## tetragonal LiInO<sub>2</sub>(001) (No. 141), 4.8 Å thick
HSE06@PBE results
EA: 4.47 eV

## monoclinic Li<sub>3</sub>Ga<sub>2</sub>AlO<sub>6</sub>(010) (No. 12), 4.3 Å thick
DFT-PBEsol results
EA: 3.31 eV

## Bi<sub>5</sub>SbSe<sub>9</sub>, atomically thin sheet
optB88-vdW results
EA: 5.17 eV

## monoclinic In<sub>3</sub>AlAs<sub>4</sub>(010) (No. 8), 6.3 Å thick
DFT (LDA) results
EA: 4.92 eV

## cubic SnSe<sub>2</sub>(001) (No. 227), 8.3 Å thick
HSE06@PBE results
EA: 5.16 eV
observed: SnSe2 (P-3m1): electron affinity 5.18 eV (n-type)

## orthorhombic TeO<sub>2</sub>(010) (No. 19), 7.4 Å thick
DFT-PBE results
EA: 2.11 eV

## PbS, (110)-oriented film, approx. thickness 8 Å, Ge instead of the outermost Pb
rev-vdW-DF2 results
EA: 4.71 eV

## rock-salt AlN(110), 11.5 Å thick
PBE0@PBE results
EA: 2.75 eV
observed: AlN (phase not stated): electron affinity 1.9 eV (clean surface, approximate)